formula & system & method & remark & result \\
\hline
clean Cu(111) surface & reaction [C6H6N]* + Ru(EtCp)(NC4H4) → EtCp* + [C6H6N]Ru(NC4H4) (Ru(EtCp)(NC4H4) = (ethylcyclopentadienyl)(pyrrolyl)ruthenium) at a full inhibitor layer of aniline (bound by aniline → C6H6N* + ½ H2; 5.4 per nm²), in-plane cell area 1.48 nm², pressure of the gas 10 Pa & transition-state theory on optB88-vdW//r2SCAN+rVV10 & not checked against measurements; a higher saddle may lie on the way; a surface atom is drawn up, over an unknown barrier; no saddle was found; the products lie above the transition state; with estimated vibrations & lg(r$_{net}$ / s⁻¹) per site, competing pathways excluded, T = 150 °C -43.5; lg(r$_{net}$ / s⁻¹) per site, competing pathways excluded, T = 250 °C -34.6; lg(r$_{net}$ / s⁻¹) per site, competing pathways excluded, T = 350 °C -28.5 \\
clean Ru(0001) surface & (cyclopentadienyl)tris(dimethylamido)hafnium adsorbed on a full inhibitor layer of butyltrihydroxysilane (bound by Si(nBu)(OH)3 → SiC4H11O3* + ½ H2; 5.1 per nm²), less one molecule per cell,, supercell area of 1.57 nm² & rev-vdW-DF2//r2SCAN+rVV10 & not checked against measurements; the reference layer relaxed to a lower form & molecular E$_{ads}$, negative for exothermic adsorption -0.61 eV \\
clean W(110) surface & reaction PC8H19O3* → C8H18 + PHO3* at a full inhibitor layer of octylphosphonic acid (bound by OctPO3H2 → PC8H18O3* + ½ H2; 5.4 per nm²), supercell area of 1.48 nm² & transition-state theory on r2SCAN+rVV10 & this method missed its lab check on layers' densities and losses; faster ways of decomposing weren't searched; other bonds change too; the products may lie far above their lowest places; with estimated vibrations & lg(r$_{net}$ / s⁻¹) per site, competing pathways excluded, T = 150 °C -9.2; lg(r$_{net}$ / s⁻¹) per site, competing pathways excluded, T = 250 °C -4.8; lg(r$_{net}$ / s⁻¹) per site, competing pathways excluded, T = 350 °C -1.9; lg(r$_{net}$ / s⁻¹) per site, competing pathways excluded, T = 450 °C 0.2 \\
HfO$_{2}$(-111) (monoclinic, hydroxylated, terminal OH 2.3/nm², bridging OH 2.3/nm²) & reaction MoF6 → MoF5* + F*, supercell area of 1.31 nm² & r2SCAN+rVV10 & this method missed its lab check on barriers; a higher saddle may lie on the way; an unconfirmed saddle; includes a rearrangement of the surface; other bonds change too; the adsorbed and transition states count from slightly different forms of the surface; the adsorbed molecule has a nearly broken bond & E$_{a}$ from the adsorbed state 0.99 eV \\